At the PET-OMat-S (machine-learned potential) level, Ga substituting for Al in Co2AlSi2 (space group P-3m1) (1 in 6) shows a ΔE<sub>sub</sub> of 0.61 eV.
According to LDA, Zn at the Al position in ordered Ga<sub>0.5</sub>Al<sub>0.5</sub>Sb (space group R3m) (1 in 7) (remark: doubtful: it includes the strain energy of another functional's geometry) has a ΔE<sub>sub</sub> of 0.82 eV.
At the r²SCAN level, S at the N position in In<sub>2</sub>NP (space group R3m) (1 in 7) (remark: doubtful) shows a ΔE<sub>sub</sub> of -2.15 eV.
According to PBE+D3(BJ), Si at the As position in ordered InAs<sub>0.75</sub>P<sub>0.25</sub> (space group P-43m) (1 in 12) (remark: doubtful: it includes the strain energy of another functional's geometry) has a ΔE<sub>sub</sub> of 1.44 eV.
According to PBE+rVV10L, Pd substituting for Ag in Ag (space group Fm-3m) (1 in 27) (remark: doubtful: it includes the strain energy of another functional's geometry) has a ΔE<sub>sub</sub> of -0.15 eV.
At the AM05 level, Zr at the Ti position (site 1 of 2) in TiSi<sub>2</sub>C<sub>3</sub> (space group P3m1) (1 in 8) (remark: doubtful: it includes the strain energy of another functional's geometry) shows a ΔE<sub>sub</sub> of 0.60 eV.
According to r²SCAN+D3(BJ), Bi at the Te position (site 3 of 4) in ordered W<sub>0.75</sub>Mo<sub>0.25</sub>Te<sub>2</sub> (space group Pmm2) (1 in 16) has a ΔE<sub>sub</sub> of 1.55 eV.
According to GGA-PBEsol, Ni at the Ir position in IrAl<sub>3</sub> (space group Pm-3m) (1 in 8) has a ΔE<sub>sub</sub> of 1.01 eV.
According to GGA-PBE, Ta at the W position in a sheet of Cu<sub>2</sub>WP<sub>2</sub>Cl<sub>2</sub> (1 in 4) (remark: doubtful: it includes the strain energy of another functional's geometry) has a ΔE<sub>sub</sub> of -1.02 eV.
According to GGA-PBE, Zr at the Ta position in YTaW<sub>4</sub> (space group F-43m) (1 in 4) (remark: doubtful: it includes the strain energy of another functional's geometry) has a ΔE<sub>sub</sub> of -0.43 eV.
At the PET-OMat-S (machine-learned potential) level, Si at the Sb position in CuPt-ordered InAs<sub>0.5</sub>Sb<sub>0.5</sub> (space group R3m) (1 in 7) shows a ΔE<sub>sub</sub> of 0.94 eV.
At the vdW-DF2 level, K at the Ba position in Ba<sub>2</sub>LaCu<sub>3</sub>O<sub>6</sub> (space group P4/mmm) (1 in 4) shows a ΔE<sub>sub</sub> of 3.40 eV.